According to DFT-r2SCAN, rock-salt NbC [Fm-3m] (constrained to the NbN lattice) has an electronic density of states near the Fermi level (within about 0.2 eV) of 0.333 states/eV per atom and a Fermi-surface average of vF of 8.790 10⁵ m/s.
At the rev-vdW-DF2 level, AgGaTe2 [R3m] shows an E_f of 0.01 eV/atom. In the lab, AgGaTe2 (I-42d) shows a formation enthalpy of -119.6 kJ/mol (298 K, EMF).